Calculated properties

formula  space group  system  functional  remark  result
SrMg5In6  Cmmm  (0 1 0) slab, thickness t = 14.2 Å  DFT-LDA  doubtful  mean density of states in a window of roughly ±0.2 eV centred on EF 0.472 states/eV per atom
4H-silver  P6_3/mmc  (11-20) slab, thickness t = 7.2 Å  DFT-LDA  doubtful  mean density of states in a window of roughly ±0.2 eV centred on EF 0.205 states/eV per atom
Ag2Te3  Immm  (001) surface, 14.9 Å film  HISS  -  mean density of states in a window of roughly ±0.2 eV centred on EF 0.282 states/eV per atom
Ir3Rh  -  (0001)-oriented slab, roughly 11 angstroms thick  r2SCAN meta-GGA  -  mean density of states in a window of roughly ±0.2 eV centred on EF 1.287 states/eV per atom
MnPt4Ni5  P4/m  (1 0 1) slab, thickness t = 9.2 Å  vdW-DF-cx  -  mean density of states in a window of roughly ±0.2 eV centred on EF 1.540 states/eV per atom; DOS spin polarization near EF -39.05 %; highest spin magnetic moment among all atomic sites 3.705 μB
Ca3Ga4Al2  C2/m  (0 1 0) slab, thickness t = 6.6 Å  DFT (PBEsol)  -  mean density of states in a window of roughly ±0.2 eV centred on EF 0.592 states/eV per atom
Ta5VMo4  P4/mmm  (110) surface, 9.0 Å film  HSE06 hybrid DFT  -  mean density of states in a window of roughly ±0.2 eV centred on EF 0.661 states/eV per atom
MgHfAs2  R3m  (11-20) surface, 5.7 Å film  DFT (PBEsol)  -  mean density of states in a window of roughly ±0.2 eV centred on EF 0.434 states/eV per atom
HfTa4C5  I4/m  (001) surface, 4.5 Å film  HSE06 hybrid DFT  -  mean density of states in a window of roughly ±0.2 eV centred on EF 0.263 states/eV per atom
WIr5Al4  P4/mmm  (110) surface, 6.2 Å film  DFT (PBEsol)  -  mean density of states in a window of roughly ±0.2 eV centred on EF 0.646 states/eV per atom
WReSe4  Pmmn  sheet, 3 layers  mTASK  -  mean density of states in a window of roughly ±0.2 eV centred on EF 0.404 states/eV per atom
NbWSSe3  Pmn2_1  nanosheet, 4-layer slab  r2SCAN+D3(BJ)  -  mean density of states in a window of roughly ±0.2 eV centred on EF 0.409 states/eV per atom
IrCu3Al6  -  (11-20)-oriented slab, approx. thickness 8 Å, Co instead of the outermost Al  DFT-LDA  -  mean density of states in a window of roughly ±0.2 eV centred on EF 0.824 states/eV per atom; DOS spin polarization near EF -45.87 %; highest spin magnetic moment among all atomic sites 1.524 μB
Pt2Ag5  C2/m  (0 0 1) slab, thickness t = 12.4 Å  vdW-DF2  -  mean density of states in a window of roughly ±0.2 eV centred on EF 0.368 states/eV per atom
ordered Zr0.5Ti0.5PtSi  Pmc2_1  (0 1 0) slab, thickness t = 22.3 Å  DFT (PBEsol)  -  mean density of states in a window of roughly ±0.2 eV centred on EF 0.475 states/eV per atom
Ba3Ca4  I4/mmm  -  BEEF-vdW  -  mean density of states in a window of roughly ±0.2 eV centred on EF 1.392 states/eV per atom
tantalum diselenide  P-6m2  nanosheet, 4-layer slab  rev-vdW-DF2  -  mean density of states in a window of roughly ±0.2 eV centred on EF 0.809 states/eV per atom
Ni2GaS3  Cc  (010) surface, 5.4 Å film  r2SCAN meta-GGA  -  mean density of states in a window of roughly ±0.2 eV centred on EF 0.930 states/eV per atom
LiYbPb  P-6m2  (11-20) slab, thickness t = 9.7 Å  DFT-LDA  doubtful  mean density of states in a window of roughly ±0.2 eV centred on EF 0.534 states/eV per atom
Mg2HfPt3  P-3m1  (10-10) slab, thickness t = 7.9 Å  HSE06 hybrid DFT  -  mean density of states in a window of roughly ±0.2 eV centred on EF 0.358 states/eV per atom
SrCaNiZn  R3m  (11-20) surface, 8.3 Å film  HISS  doubtful  mean density of states in a window of roughly ±0.2 eV centred on EF 0.417 states/eV per atom
Sc3BC3  P4/mmm  (1 1 0) slab, thickness t = 7.0 Å  DFT (PBEsol)  -  mean density of states in a window of roughly ±0.2 eV centred on EF 0.223 states/eV per atom
CaZn3Ge2  C2/m  (1 0 0) slab, thickness t = 14.4 Å  r2SCAN meta-GGA  -  mean density of states in a window of roughly ±0.2 eV centred on EF 0.311 states/eV per atom
RuRh3  Pm-3m  (111) surface, 8.7 Å film  r2SCAN+SOC  doubtful  mean density of states in a window of roughly ±0.2 eV centred on EF 1.326 states/eV per atom